Simulation summary

Compound; Space group; Case; Theory; Result
MgAlB4; No. 191; -; HSE; density of states within about 0.2 eV of the Fermi level 0.078 states/eV per atom
Cr4AgZnO8; No. 216; -; HSE; energy of formation -1.9 eV per atom
ordered GaSe0.75S0.25; No. 8; Cm order with 50% unlike pairs; rVV10; computed band gap 0.5 eV
Pt3Al; No. 221; +1% biaxial strain in the (111) plane; r²SCAN; "density of states within about 0.2 eV of the Fermi level 0.661 states/eV per atom; mean Fermi velocity 3.971 10⁵ m/s; energy relative to the unstrained cell 3.969 meV/atom; mean in-plane stress, positive in tension 4.083 GPa"